DFT results

1. AgGaSSe, sheet, cell parameters taken from InGaSSe: MS2 (remark: doubtful) electron work function 5.46 eV
2. Sb₂TaNbS₈, sheet: HSE06+D3(BJ)-ATM electron work function 5.62 eV
3. VNBr, sheet: PBE (remark: doubtful) electron work function 5.32 eV
4. NbO₂, sheet, uniaxially strained by +1.6% along a shortest lattice vector: PBE (remark: doubtful: the cells may differ in a second way, such as a distortion that only some of them made, so their differences needn't come from the stated change) electron work function 7.05 eV
5. WZrS₄, sheet, cell parameters taken from WMoS₄: HSEsol (remark: doubtful: this k-mesh is coarse for a metal) electron work function 6.31 eV
6. Nb₂CO₂, sheet, strained -1% along both in-plane axes: r2SCAN electron work function 5.76 eV
7. Ga₂Te₂S, sheet, cell parameters taken from In₂Te₂S: PBEsol electron work function 5.46 eV
8. FeCl₂, sheet: PBEsol electron work function 5.28 eV
9. WNbTe₄, sheet: r2SCAN electron work function 4.99 eV
10. Ta₃NbS₈, sheet, strained +2% along both in-plane axes: r2SCAN electron work function 6.13 eV
11. SbInSe₂Te, sheet: PBEsol electron work function 5.57 eV
12. NbWS4, sheet, +2.4% biaxial strain in its plane: RPBE electron work function 5.87 eV
13. HfSnS₂Se₂, sheet, strained +6% along both in-plane axes: PBE (remark: doubtful) electron work function 6.26 eV
14. TiVO4, sheet: PBE electron work function 6.37 eV
15. WTe2, sheet, -0.8% biaxial strain in its plane: PBEsol electron work function 4.37 eV
16. CoNiBr₄, sheet: vdW-DF-cx electron work function 5.78 eV